First-principles data

Q: What does LAK on r²SCAN geometries give for an O atom (bonded to 2 In, 1 Ga and 1 Zn at 1.89 to 2.15 Å) in amorphous mixed oxide of indium, gallium and zinc in the atomic proportions 2:2:1 (defect-free, quenched sample 5) (remark: such values missed their lab check; a learned potential made the glass)?
A: The nuclear quadrupole coupling constant C_Q of ¹⁷O is -2.57 MHz.

Task: estimate the LAK on r²SCAN geometries result for an O atom (bonded to 3 In and 1 Zn at 1.93 to 2.50 Å) in amorphous InZnO_x (In/Zn = 1/1) (defect-free, quenched sample 2) (remark: such values missed their lab check; a learned potential made the glass).
Answer: nuclear quadrupole coupling constant C_Q of ¹⁷O 2.54 MHz

Task: estimate the HSE06 on r²SCAN geometries result for an O atom (bonded to 2 In, 1 Ga and 1 Zn; 3.84 Å from the defect) at interstitial H (charge +1; as a hydroxyl; nearest metals Zn at 2.5 Å, Zn at 2.6 Å, In at 2.8 Å, Zn at 2.9 Å and Zn at 3.0 Å) in amorphous mixed oxide of indium, gallium and zinc in the atomic proportions 2:1:2 (remark: such values missed their lab check; a learned potential made the glass).
Answer: nuclear quadrupole coupling constant C_Q of ¹⁷O -2.05 MHz

Q: What does r²SCAN with semicore states give for an O atom (bonded to 4 In at 2.10 to 2.16 Å) in amorphous InGaO_x (In/Ga = 1/1) (defect-free, quenched sample 1) (remark: such values missed their lab check; a learned potential made the glass; the sign means little, as η is near 1)?
A: The nuclear quadrupole coupling constant C_Q of ¹⁷O is 1.37 MHz.

Q: What does HSE06 on r²SCAN geometries give for an O atom (bonded to 1 Ga and 2 Zn; 3.55 Å from the defect) at interstitial H (charge +1; as a hydroxyl; nearest metals Ga at 2.3 Å, Zn at 2.6 Å, Zn at 2.9 Å, Zn at 3.6 Å and Zn at 3.6 Å) in low-density amorphous structure of InGaZnO4 at 5.53 grams per cubic centimetre (remark: such values missed their lab check; a learned potential made the glass; includes a lasting rearrangement of the glass)?
A: The nuclear quadrupole coupling constant C_Q of ¹⁷O is 5.48 MHz.

Q: What does LAK on r²SCAN geometries give for an O atom (bonded to 1 In and 3 Zn; 3.59 Å from the defect) at an O vacancy (charge 0; the missing O was bonded to 1 In and 3 Zn; nearest metals Zn at 1.7 Å, Zn at 1.9 Å, In at 2.2 Å, Zn at 2.4 Å and Zn at 3.1 Å) in amorphous InZnO_x (In/Zn = 1/3) (remark: such values missed their lab check; a learned potential made the glass; it may ionize in a larger cell)?
A: The nuclear quadrupole coupling constant C_Q of ¹⁷O is 2.00 MHz.

Task: estimate the r2SCAN result for an O atom (neighbours In at 2.04 Å (which has 5 O), In at 2.08 Å (6 O), In at 2.11 Å (6 O); 2.63 Å from the defect) at interstitial H (charge -1; as H on metal; nearest metals In at 1.8 Å, In at 2.1 Å, Ga at 2.9 Å, In at 3.0 Å and Ga at 3.4 Å) in amorphous mixed oxide of indium, gallium and zinc in the atomic proportions 2:3:1 (remark: such values missed their lab check; a learned potential made the glass; usually not the lowest form at this charge).
Answer: nuclear quadrupole coupling constant C_Q of ¹⁷O 4.36 MHz and quadrupole asymmetry parameter η 0.49

Task: estimate the r2SCAN result for an O atom (bonded to 3 Ga; to 4 Ga without the defect; 2.47 Å from the defect) at interstitial H (charge -1; as H on metal; nearest metals Ga at 1.7 Å, Ga at 1.8 Å, Ga at 2.6 Å, Ga at 3.2 Å and Ga at 3.4 Å) in amorphous form of Ga2O3 (remark: such values missed their lab check; a learned potential made the glass; usually not the lowest form at this charge).
Answer: nuclear quadrupole coupling constant C_Q of ¹⁷O 4.25 MHz and quadrupole asymmetry parameter η 0.89